Calculated properties

Compound  Space group  Functional  Result
Sr₄Zr₃O₁₀  I4/mmm  RS-DDH  theoretical bandgap energy 5.6 eV
Cs₂MoI₃Br₃  P3̄m1  HSE06  net magnetic moment μ 0.2 μB/atom